Computed values

[ωB97M-V//ωB97X-D3(BJ)] dissociation of gaseous SiBr3⁺ into SiBr2 and Br⁺ (remark: not checked against measurements): dissociation energy at 0 K = 6.17 eV
[ωB97M-V//ωB97X-D3(BJ)] gas-phase dissociation La(iPr-fmd)⁻ → La + iPr-fmd⁻, iPr-fmd: N,N'-diisopropylformamidinato (remark: not checked against measurements; an atom's spin-orbit lowering may be too small): dissociation energy at 0 K = 2.73 eV